According to PET-OMAD-S+D3(BJ) (machine-learned potential), Ag₄K₄Rb₄As₃P (Cm) has an enthalpy of formation of -0.35 eV atom⁻¹.

According to hybrid DFT (HSE06), Ga₄Ti₂Ca (I4/mmm) (remark: doubtful: it includes the strain energy of another functional's geometry) has an enthalpy of formation of -0.45 eV atom⁻¹.